Simulation summary

Compound  Space group  Method  Result
Ca2ZnGa3  Cm  DFT-r2SCAN  unscreened Drude ħω_p 3.80 eV; lowest unscreened intraband plasma energy over electric-field directions 3.29 eV; lowest plasmon frequency 13.10 eV; total solar absorptance of an opaque surface 45 %; daylight transmission at 10 nm thickness 16 %; hyperbolic bandwidth 0.00 eV
Sr3YAl8  R3m  DFT-r2SCAN  unscreened Drude ħω_p 4.40 eV; lowest unscreened intraband plasma energy over electric-field directions 4.13 eV; lowest plasmon frequency 12.95 eV; plasmonic figure of merit −ε′/ε″ at 633 nm 0.18; total solar absorptance of an opaque surface 37 %; daylight transmission at 10 nm thickness 22 %
LaHgSi  Cmcm  DFT-r2SCAN  unscreened Drude ħω_p 4.23 eV; lowest unscreened intraband plasma energy over electric-field directions 3.27 eV; lowest plasmon frequency 12.21 eV; plasmonic figure of merit −ε′/ε″ at 633 nm 0.21; total solar absorptance of an opaque surface 41 %; daylight transmission at 10 nm thickness 24 %
Ca2Sc4P3O2  I4/mmm  DFT-r2SCAN  unscreened Drude ħω_p 2.72 eV; lowest unscreened intraband plasma energy over electric-field directions 0.89 eV; lowest plasmon frequency 9.43 eV; total solar absorptance of an opaque surface 66 %; daylight transmission at 10 nm thickness 70 %; hyperbolic bandwidth 0.17 eV